Simulation summary

Within PBE+U, ordered Ta$_{1.5}$Nb$_{0.5}$O$_5$ (Pm, No. 6) is found to have an electron band mass of 0.58 m_e. Within DFT-PBEsol, pyrochlore Lu2Hf2O7 (Fd-3m) is found to have a ρ of 9.884 g cm⁻³, an average nearest-neighbor distance ⟨d$_{NN}$⟩ of 2.106 Å, an a-axis lattice constant of 10.32 Å and an avg. NN distance at the Hf site (6 neighbors) of 2.058 Å. Measurements on Lu2Hf2O7 (disordered fluorite, Fm-3m) find a density of 9.4 g/cm³ (approximate value). Within DFT-PBEsol, a sheet of Sb (+2% biaxial strain in its plane) (remark: doubtful) is found to have an electron work function of 3.97 eV. Within revPBE, a two-dimensional crystal of CdPb$_5$O$_6$ (uniaxially strained in-plane by +1%, normal to a shortest lattice vector) is found to have a conduction band minimum below the vacuum level of 1.81 eV. cubic cesium lead fluoride (Pm-3m, No. 221) was studied in AM05 (remark: doubtful: it includes the strain energy of another functional's geometry), where its heat of formation equals -2.44 eV/atom. Ge3Si3N8 (P-6) (-2% uniaxial strain along [0001]) was studied in DFT-PBE, where its mean transverse normal strain equals 0.389 %. 2H-copper gallium oxide (P6$_3$/mmc, No. 194) was studied in DFT-PBE, where its energy difference ΔE relative to Cmmm (form 1) equals -210.5 meV atom⁻¹. Within DFT (LDA), SnSi$_2$O$_6$ (C222, No. 21) is found to have a V/N of 16.0 Å³ per atom. Pt$_6$GeSi$_2$ (P-62m, No. 189) (-2% isotropic strain within the (0001) plane) was studied in PET-OMat-S (machine-learned potential), where its V/N equals 15.1 Å³ per atom. GaAl$_2$PAs$_2$ (P3m1, No. 156) (-3.6% isotropic strain within the (0001) plane) was studied in PET-MAD-S 1.6 (machine-learned potential), where its V/N equals 20.8 Å³ per atom. Within DFT-PBEsol, NiS (P63/mmc) (on the lattice of NiSe) is found to have a net spin moment of 0.00 μ_B/atom. ordered W$_{0.5}$Mo$_{0.5}$Te$_2$ (P2$_1$/m, No. 11) (-3.6% [010] uniaxial strain) was studied in PBE+D3(BJ), where its DOS within ~0.4 eV of E$_F$ equals 0.348 states/eV per atom, its strain-induced change in total energy equals 8.478 meV atom⁻¹ and its uniaxial normal stress (compression negative) equals -2.402 GPa.